Compound	Symmetry	Case	Theory	Computed bandgap [eV]
AuGaI₄	I4̄, tetragonal	-	M06-SX	3.2
Mn2Co3Al	Cmmm	+2.25% biaxial strain in the (100) plane	DFT (PBEsol)	0.0